According to r2SCAN, NaS2TaO7 (Cmcm) (remark: doubtful: it includes the strain energy of another functional's geometry) has a ΔHf of -1.98 eV atom⁻¹.
According to PBEsol, LaMn2Si2N (Cmmm) (+0.5% [100] uniaxial strain) has a density of states within about 0.4 eV of the Fermi energy of 0.693 states/eV per atom, a max. atomic spin moment ms of 1.876 μ_B, a strain energy Es of 0.295 meV atom⁻¹ and a uniaxial tensile stress (negative in compression) of 1.368 GPa.